Calculations on platinum at the silver position (Pt_{Ag}) in Y4AgIn (P4/mmm) (1/4 substitution) with MS-PBEl yield a density of states N(E) averaged over approximately EF ± 0.4 eV of 1.161 states/eV per atom.